compound, system, functional, remark, result
Na/Ta co-doped BaTiO3 perovskite (2 Na replacing Ba and 2 Ta replacing Ti per 8 f.u.), "single SQS supercell, relaxed to zero stress, Cm symmetry, pseudocubic lattice with a ≤ b ≤ c, monodomain at 0 K, strain clamped", r²SCAN+rVV10 with PBEsol's Born charges and ε∞, "this method missed its lab check; the cell is polar, so this may be a frozen ferroelectric's response; its force constants are noisier than usual", "smallest principal static dielectric constant ε_s,min 37.5; principal static dielectric constant ε_2 (ε_1 ≤ ε_2 ≤ ε_3) 64.7; max. principal static k-value 83.6"
perovskite (PbTiO3)_8 containing 4 substitutional Zr at Ti positions, "one SQS, relaxed to zero stress, SG Cc, axes pseudocubic with a ≤ b ≤ c, single-domain state at 0 K, constant-strain", r²SCAN+rVV10 with PBEsol's Born charges and ε∞, "this method missed its lab check; a very soft mode makes the permittivity uncertain along one axis; the cell is polar, so this may be a frozen ferroelectric's response", "smallest principal static dielectric constant ε_s,min 36.8; principal static dielectric constant ε_2 (ε_1 ≤ ε_2 ≤ ε_3) 111; max. principal static k-value 215"
anatase TiO2 with 2 W_Ti + 1 Ti vacancy per 16 f.u., "most stable of the configurations tested, unstressed C2 structure, axes as in ideal anatase with a ≤ b, single-domain constant-strain values at 0 K", PBEsol, the same calculation in r2SCAN+rVV10 missed its lab check, "smallest principal static dielectric constant ε_s,min 24.4; principal static dielectric constant ε_2 (ε_1 ≤ ε_2 ≤ ε_3) 61.9; max. principal static k-value 66.2"
perovskite-phase KTaO3, "(111) film, ε_biax = +2%, Cm, pseudocubic axes ordered a ≤ b ≤ c, single domain, T = 0 K, constant strain", PBEsol, "the same calculation in r2SCAN+rVV10 missed its lab check; functionals disagree over twofold along one direction; functionals disagree on how polar it is; the cell is polar, so this may be a frozen ferroelectric's response; the soft mode is very sensitive to the pseudopotentials", "smallest principal static dielectric constant ε_s,min 88.4; principal static dielectric constant ε_2 (ε_1 ≤ ε_2 ≤ ε_3) 131; max. principal static k-value 243"
perovskite BaTiO3/BaZrO3 (001) superlattice, "1 and 1 cation planes in turn, stress-free, space group Amm2, pseudocubic axes a ≤ b, single domain at 0 K and fixed strain", PBEsol, "the same calculation in r2SCAN+rVV10 missed its lab check; the cell is polar, so this may be a frozen ferroelectric's response; its symmetry isn't settled", "smallest principal static dielectric constant ε_s,min 31.0; principal static dielectric constant ε_2 (ε_1 ≤ ε_2 ≤ ε_3) 38.7; max. principal static k-value 63.0"
anatase-phase TiO2/HfO2 superlattice with (100) interfaces, "2 and 2 cation planes in turn, stress-free, space group Pmna, the ideal anatase cell's axes, single domain at 0 K and fixed strain", r²SCAN+rVV10 with PBEsol's Born charges and ε∞, this method missed its lab check; functionals give different space groups, "smallest principal static dielectric constant ε_s,min 20.7; principal static dielectric constant ε_2 (ε_1 ≤ ε_2 ≤ ε_3) 24.1; max. principal static k-value 98.0"
perovskite BaTiO3 with 1 Bi for Ba and 1 Na for Ba in 8 formula units, "lowest arrangement found, stress-free, space group Cm, pseudocubic axes a ≤ b ≤ c, single domain at 0 K and fixed strain", r²SCAN+rVV10 with PBEsol's Born charges and ε∞, "this method missed its lab check; a very soft mode makes the permittivity uncertain along one axis; functionals give different space groups; the cell is polar, so this may be a frozen ferroelectric's response; its force constants are noisier than usual", "smallest principal static dielectric constant ε_s,min 19.5; principal static dielectric constant ε_2 (ε_1 ≤ ε_2 ≤ ε_3) 443; max. principal static k-value 580"
rutile TiO2 with 4 Sb for Ti and 1 Ti vacancy in 12 formula units, "lowest arrangement found, stress-free, space group Pmm2, the ideal rutile cell's axes a ≤ b, single domain at 0 K and fixed strain", PBEsol, "the same calculation in r2SCAN+rVV10 missed its lab check; the rutile cell can't hold a distortion that may lower it; a very soft mode makes the permittivity uncertain along one axis; functionals disagree over twofold along one direction; the cell is polar, so this may be a frozen ferroelectric's response; its symmetry isn't settled; undoped rutile TiO2 comes out much too soft", "smallest principal static dielectric constant ε_s,min 55.0; principal static dielectric constant ε_2 (ε_1 ≤ ε_2 ≤ ε_3) 81.5; lower bound on the highest principal static permittivity 580"